Simulation summary

monoclinic InAl2P3 (indium aluminum phosphide) (space group Cc) by DFT-HSE06 -> average nearest-neighbor distance around In (CN = 4) 2.540 Å
trigonal intermetallic PdNiIn2Bi (space group P3m1), neutral nickel interstitial, supercell size: 30 atoms by AM05 -> electronic density of states near the Fermi level (within about 0.4 eV) 0.493 states/eV per atom
fluorite cerium(IV) oxide(111) slab, 15.6 Å slab by TASK -> conduction band minimum below the vacuum level 3.92 eV; vs experimental value: CeO2 (Fm-3m): electron affinity 4 eV (from conduction band minimum versus vacuum)
tetragonal intermetallic Mg2Pt (space group I4/mcm), aluminum incorporated on the magnesium sublattice, on 1 of 16 sublattice sites by DFT-r2SCAN -> cell parameter a 6.305 Å, c-axis length 5.617 Å, mean distance between the dopant and its 4 nearest neighbours 2.576 Å, per-atom volume change ΔV/V0 -0.863 %